* Pca2₁ ZrO₂ with 3.12% Sr on cation sites, compensated by vacancies on 1.56% of O sites, clamped to the polar phase's (001) plane at +1% biaxial strain, in its own lowest orientation, one quasi-random Zr31SrO63 cell: HSE06 on r2SCAN+rVV10 geometries (remark: not checked against measurements) energy relative to the polar o-phase (Pca2_1) film -5.7 meV per formula unit
* calcium difluoride (Fm-3m, no. 225), B substituting for Ca (B_Ca), in the growth that favours it most, with chemical potentials relative to the elements of 0 eV for B and -4.27 eV for Ca: r2SCAN with HSE06 band edges (remark: an unsure finite-size correction; not checked against measurements) formation energy at the VBM for charge state -3 28.38 eV
* vacant O site in low-density amorphous InGaZnO₄ (mass density 4.75 g/cm³), 168-atom sample no. 8: r2SCAN + transition-state theory (remark: a learned potential made the glass; not checked against measurements; corrected for the glass's own relaxation; a lower path may be missing) log₁₀(D / cm² s⁻¹) at 100 °C for EF = E_CBM, including trapping at q = 0 -23.1, log₁₀(D / cm² s⁻¹) at 200 °C for EF = E_CBM, including trapping at q = 0 -18.7, log₁₀(D / cm² s⁻¹) at 300 °C for EF = E_CBM, including trapping at q = 0 -15.9, log₁₀(D / cm² s⁻¹) at 400 °C for EF = E_CBM, including trapping at q = 0 -13.8
* [Ru(H₂O)₆]³⁺(aq) + C₄H₅NO₄²⁻(aq) ⇌ [Ru(C₄H₅NO₄)(H₂O)₃]⁺(aq) + 3 H₂O, ligand, in any protonation state: L-aspartate: r2SCAN-D4/SMD//B3LYP-D4 with 12 explicit outer waters (remark: the same calculation in ωB97M-V/SMD missed its lab check; the method's mean absolute error on like measurements is 1.9 log units) binding constant expressed as log10 K at 25 °C 22.5
* a-HfO₂ with a surface OH coverage of 6.7 per nm², (cyclopentadienyl)tris(dimethylamido)hafnium adsorbed on a full inhibitor layer of bis(dimethylamino)dimethylsilane (bound by SiMe2(NMe2)2 + H* → SiC4H12N* + C2H7N; 1.7 per nm²), 1.19 nm² cell: transition-state theory on ωB97M-V//r2SCAN+rVV10 (remark: not checked against measurements; one patch of a glass that a learned potential made; with estimated vibrations) activation energy for molecular desorption from the Arrhenius equation at 250 °C 0.82 eV, log10 of the first-order rate constant for molecular desorption in s⁻¹ at 150 °C 9.4, log10 of the first-order rate constant for molecular desorption in s⁻¹ at 250 °C 11.2, log10 of the first-order rate constant for molecular desorption in s⁻¹ at 350 °C 12.5
* amorphous In-Ga-Zn oxide (In:Ga:Zn = 1:3:2), Ga atom (bonded to 5 O; to 4 O without the defect; 3.31 Å from the defect) at an O vacancy (charge +2; the missing O was bonded to 1 In, 1 Ga and 1 Zn; nearest metals Zn at 2.4 Å, In at 2.5 Å, Ga at 2.8 Å, Zn at 3.1 Å and Zn at 3.3 Å): HSE06 on r2SCAN geometries (remark: such values missed their lab check; a learned potential made the glass) C_Q(⁷¹Ga) 19.3 MHz
* Mo(110) surface step from MoO(acac)* to Mo(acac)* + O*, acac: acetylacetonate: harmonic transition-state theory on r2SCAN+rVV10//rev-vdW-DF2 (remark: the same calculation in rev-vdW-DF2 missed its lab check on barriers; the barrier may be far too high, as the path may not begin at the reactant's lowest pose) log10 kf(200 °C) in s⁻¹ 0.8, log10 kf(300 °C) in s⁻¹ 2.9, log10 kf(400 °C) in s⁻¹ 4.3, common logarithm of the rate constant of the back reaction in s⁻¹ per site, at 300 °C and unit coverages 5.3
* amorphous Al₂O₃ surface at a coverage of 7.2 OH per nm², surface O atom (bonded to H and Al, and to Al of the adsorbate; 0.1 Å below the adsorbate-free surface's top heavy atom) beside intact adsorbed AlMe3, coverage 0.90 per nm²: HSE06 ΔSCF on r2SCAN+rVV10 geometries (remark: its lab check passed, but had no case like this; one small patch, and a learned potential made the glass; the surface is metastable, as it has a lower form; at best metastable, as a reacted form is lower; a bond of the surface opens) binding energy Eb of the oxygen 1s level with respect to the vacuum level of the surface without adsorbates (calibrated to one measured line) 537.57 eV, XPS chemical shift of O 1s from the substrate component 1.58 eV
* excess Mo atom in non-crystalline Ni₅₅W₄₅, relaxed from the largest voids, mean over sites: PBEsol on r2SCAN geometries (remark: not checked against measurements; a learned potential made the glass; other atoms move most in some hops) solution energy at the easiest hop's saddle against bulk Mo 2.90 eV
* diamond cubic Si (Fd-3m), O on Si's site, charge +1, C2v symmetry, local vibrational mode: the 2nd highest of 2: r2SCAN fraction of the mode's kinetic energy on a Si atom 1.71 Å from the defect's O atom (larger fraction of 2 such atoms) 0.37, fraction of the mode's kinetic energy on a Si atom 1.71 Å from the defect's O atom (smaller fraction of 2 such atoms) 0.37, proportion of the vibrational mode's kinetic energy localised on the oxygen of the defect 0.14
* electron-impact ion-pair formation from gas-phase IrH₂Cl₂ giving IrHCl₂⁺ and H⁻: CCSD(T)//ωB97X-D3(BJ) (remark: not checked against measurements) thermochemical onset at 0 K 11.74 eV
* SiOCH model surface of methylated a-SiO₂ (2.8 Si-CH₃/nm², 1.4 OH/nm²), reaction C3H9Si* + H2 → C3H10Si + H* at a full inhibitor layer of (diethylamino)trimethylsilane (bound by SiMe3(NEt2) + H* → SiC3H9* + C4H11N; 0.7 per nm²), 1.45 nm² cell, gas at 10 Pa: transition-state theory on ωB97M-V//r2SCAN+rVV10 (remark: r2SCAN+rVV10 missed its lab check on layers' densities and losses; one patch of a glass that a learned potential made; the slab may have a lower form) lg(r_net / s⁻¹) per site, competing pathways excluded, T = 150 °C -29.5, lg(r_net / s⁻¹) per site, competing pathways excluded, T = 250 °C -23.4, lg(r_net / s⁻¹) per site, competing pathways excluded, T = 350 °C -19.2, lg(r_net / s⁻¹) per site, competing pathways excluded, T = 450 °C -16.1
* monolayer α-In₂Se₃, at -4% biaxial strain, in a form that is polar, but stacked as AbBaC, on the polar form's lattice: r2SCAN (remark: not checked against measurements) energy relative to the polar form 12.51 meV per 5-atom cell
* H-covered 4H-SiC(0001), reaction NH3(g) + H* → NH2* + H2(g) (exchange with a surface group; the two bonds swap partners) at a surface Si atom, 0.98 nm² cell: transition-state theory on RPBE//r2SCAN+rVV10 (remark: not checked against measurements) log10 of the number of barrier crossings per second per free site from the gas at 1 Torr, 1100 °C -4.8, log10 of the number of barrier crossings per second per free site from the gas at 1 Torr, 1350 °C -3.6, log10 of the number of barrier crossings per second per free site from the gas at 1 Torr, 1600 °C -2.7
* β-trisilicon tetranitride, Fe interstitial defect (Feᵢ), net spin 3 μB at charge -1 and 2 μB at charge -2, in a metastable form at charge -1: HISS (remark: a lower electronic state was found; such values missed their lab check) Eem for electron capture at q = -1 (vertical, if radiative) 0.23 eV, Franck-Condon photoionization energy for electron release from charge -2 2.88 eV, Eem^vert (h⁺ capture, initial q = -2) 3.74 eV, vertical absorption energy for exciting a valence band electron to the defect at charge -1 6.40 eV
* the Σ9 (7 7 10)/(-1 -1 14)[1-10] asymmetric tilt grain boundary in bcc W: r2SCAN (remark: this method missed its lab check) grain-boundary energy γGB 2.905 J/m^2, excess volume per area, ΔV/A 0.35 Å